Calculated properties

[r2SCAN+rVV10] Cu₃Ni₂Li [Pmma] (remark: the magnetic order is undecided): largest site-resolved magnetic moment = 0.70 μB, magnetization = 0.00 T, spin polarization ratio at the Fermi energy (absolute value) = 0.00 %, min(E_non-FM) − E_FM = -1 meV per magnetic atom
[DD-r2SCANH with spin-orbit coupling] BiNaO₂ [C2/c]: minimum direct energy gap less the fundamental gap with the dielectric-dependent hybrid DD-r²SCANH = 0.00 eV
[r2SCAN] FeY₂₀Si₁₁ [Amm2]: ΔE_f = -0.69 eV atom⁻¹
[r2SCAN] Cu₃La [R3̄m]: K_0 = 91 GPa